Calculated properties

crystal, symmetry, case, method, remark, isotropic ²⁷Al hyperfine coupling a [MHz], axial ²⁷Al hyperfine coupling b (A∥ = a + 2b) [MHz]
monoclinic ZrO2, P21/c, "Al on Zr's site next to Y on Zr's site, charge -1, spin 1/2, about C1 symmetry, nucleus: Al with 6 O at 1.86 to 2.12 Å, part of the defect, 1.89 Å from the atom with the most spin", HSE06, this charge is never the stable one; the isotropic part lacks core polarization, -13.9, 0.83
2H-AlN, -, "Si at the Al position complexed with a N monovacancy (SiAl–VN), charge -1, spin 1/2, about Cs symmetry, nucleus: Al with 4 N at 1.86 to 1.90 Å, 5.24 Å from the atom with the most spin, mean of 2 alike", HSE06, the isotropic part lacks core polarization, 28.3, 1.71
theta-Al₂O₃, -, "Ga at the Al position complexed with Mg at the Al position (GaAl–MgAl), charge 0, spin 1/2, on the Al site with 4 O at a mean 1.77 Å and the Al site with 6 O at a mean 1.93 Å, about C1 symmetry, nucleus: Al with 4 O at 1.73 to 1.82 Å, 1.82 Å from the atom with the most spin", HSE06, "HSE06, which gave the structure, may spread the hole too far; the isotropic part lacks core polarization", -22.3, 1.25